- ordered Sr0.5Ca0.5Ge2 [No. 71]: DFT-r2SCAN unscreened free-carrier plasma energy ħω_p 5.30 eV, smallest principal value of unscreened ħω_p 3.67 eV, lowest plasmon excitation energy 12.94 eV, localised surface plasmon Q factor (−ε1/ε2) for 633 nm light 0.01, solar energy absorption of an opaque layer 45 %, visible light transmittance of a 10 nm film 38 %
- Cr3GaC2 [No. 194]: DFT-r2SCAN average volume per atom 10.9 Å³ per atom
- VCrGaC [No. 187]: DFT-r2SCAN average volume per atom 11.6 Å³ per atom
- Ca6HfO8 [Fm-3m]: DFT-r2SCAN NN Hf–O separation 2.10 Å, NN Ca–O separation 2.38 Å
- Sc8As3PS4 [No. 166]: DFT-r2SCAN avg. Bader charge (Sc) 1.67 e, avg. Bader charge (As) -1.76 e, avg. Bader charge (P) -1.89 e, avg. Bader charge (S) -1.54 e
- C18H6F18N2 [No. 2]: DFT-HSE06 calculated direct band gap 4.17 eV, calculated energy gap including spin-orbit interaction 3.99 eV
- Sb(SO4)F3 [P212121]: r2SCAN+rVV10 mean Sb Bader volume 8.5 Å^3, mean S Bader volume 3.6 Å^3, mean O Bader volume 14.8 Å^3, mean F Bader volume 15.6 Å^3
- Ca4NiCu3 [No. 25]: DFT-r2SCAN bulk elastic modulus 42 GPa
- Hf2AlB6 [No. 191]: DFT-r2SCAN mean imaginary part of the interband dielectric function from 800 to 2500 nm 14
- Ba2CeMoO6 [No. 87]: r2SCAN+U avg. Bader charge (Ba) 1.58 e, avg. Bader charge (Ce) 2.31 e, avg. Bader charge (Mo) 2.37 e, avg. Bader charge (O) -1.31 e
- Rh2Pt2Zn [No. 12]: DFT-r2SCAN Im ε_inter at ħω = 3 eV 15, Im ε_inter at ħω = 5 eV 5.7
- Na3La3ZrTe8 [R-3m]: r2SCAN+rVV10 average volume per atom 35.1 Å³ per atom
- Y3Rh2Ir [No. 164]: DFT-r2SCAN avg. Bader charge (Y) 1.64 e, avg. Bader charge (Rh) -1.47 e, avg. Bader charge (Ir) -1.98 e
- Ti10MnSb5 [I422]: DFT-r2SCAN mean Ti Bader volume 12.9 Å^3, mean Mn Bader volume 18.9 Å^3, mean Sb Bader volume 28.4 Å^3
- VRe2Se4 [P1]: DFT-r2SCAN average volume per atom 21.2 Å³ per atom
- P2N7H12Cl [No. 2]: r2SCAN+rVV10 average volume per atom 9.2 Å³ per atom